HSE06 run on Ge13 Si1 [R3], Al on the Ge site (AlGe) (site 5 of 5), sublattice concentration 1/52 (remark: doubtful) finished: substitution energy E_sub = 0.54 eV
PBEsol+SOC run on Cr1 Mn1 Nb2 [Fm-3m] finished: near-Fermi-level density of states (DOS, window half-width ≈ 0.2 eV) = 0.808 states/eV per atom